compound, symmetry, case, method, result
LaSn, "Cmcm, No. 63", "r2SCAN-relaxed structure, c < a < b", HSE, ballistic conductance per area (across the (001) plane) 0.529 ×10¹⁵ S/m²; ballistic conductance per area (across the (100) plane) 0.141 ×10¹⁵ S/m²; ballistic conductance per area (across the (010) plane) 0.236 ×10¹⁵ S/m²; ballistic conductance per area (across the (110) plane) 0.157 ×10¹⁵ S/m²; ballistic conductance per area (across the (101) plane) 0.397 ×10¹⁵ S/m²; ballistic conductance per area (across the (011) plane) 0.499 ×10¹⁵ S/m²
CaPtGe, "Pnma, No. 62", "geometry optimized at the r²SCAN level, axis convention b < a < c", LAK, ballistic conductance per area (across the (111) plane) 0.458 ×10¹⁵ S/m²
RbHg2, "Imma, No. 74", r2SCAN-optimized geometry with lattice parameters a < b < c, r²SCAN, ballistic conductance per area (across the (001) plane) 0.298 ×10¹⁵ S/m²; ballistic conductance per area (across the (100) plane) 0.365 ×10¹⁵ S/m²; ballistic conductance per area (across the (010) plane) 0.367 ×10¹⁵ S/m²; ballistic conductance per area (across the (110) plane) 0.363 ×10¹⁵ S/m²; ballistic conductance per area (across the (101) plane) 0.337 ×10¹⁵ S/m²; ballistic conductance per area (across the (011) plane) 0.328 ×10¹⁵ S/m²
Rh5B4, "P6_3/mmc, No. 194", r2SCAN-relaxed structure, r²SCAN, ballistic conductance per area (across the (0001) plane) 0.478 ×10¹⁵ S/m²; ballistic conductance per area (across the (10-10) plane) 0.453 ×10¹⁵ S/m²; ballistic conductance per area (across the (11-20) plane) 0.460 ×10¹⁵ S/m²; ballistic conductance per area (across the (10-11) plane) 0.456 ×10¹⁵ S/m²